DFT results

1. reaction MoH2Cp2* → MoH2(cyclo[CCHCHCHCH])(Cp)* + H* on Mo(110) precovered with 4.6 H per nm², lateral cell area: 1.75 nm²: r²SCAN+rVV10//rev-vdW-DF2 (remark: the same calculation in rev-vdW-DF2 missed its lab check on clean surfaces' barriers; the clean surface's value is doubtful) energy of the transition state less that on the clean surface, both relative to the gas 0.08 eV
2. gaseous HfF3(NCMe), name: (acetonitrile)trifluorohafnium: ωB97M-V//ωB97X-D3(BJ) (remark: not checked against measurements) adiabatic ionization energy 5.78 eV
3. amorphous InGaZnO4 of low density (5.24 g/cm³), O atom (bonded to 3 In; 3.85 Å from the defect) at interstitial H (charge +1; as a hydroxyl; nearest metals In at 2.8 Å, Zn at 2.9 Å, In at 3.0 Å, Zn at 3.0 Å and In at 3.1 Å): r2SCAN meta-GGA (remark: such values missed their lab check; a learned potential made the glass; includes a lasting rearrangement of the glass) quadrupole coupling C_Q of ¹⁷O 6.21 MHz, field-gradient asymmetry η 0.20
4. amorphous In-Ga-Zn oxide (In:Ga:Zn = 1:1:4), Ga atom (bonded to 4 O; 3.38 Å from the defect) at an O vacancy holding one H (charge -1; as H on metal; the missing O was bonded to 2 Ga and 1 Zn; nearest metals Ga at 1.8 Å, Zn at 1.9 Å, Ga at 2.7 Å, Ga at 3.1 Å and Ga at 3.4 Å): LAK on r²SCAN geometries (remark: such values missed their lab check; a learned potential made the glass; it may ionize in a larger cell; metals trap two of the electrons, and in HSE06 such forms are almost never as stable as charge +1) quadrupole coupling C_Q of ⁷¹Ga 30.9 MHz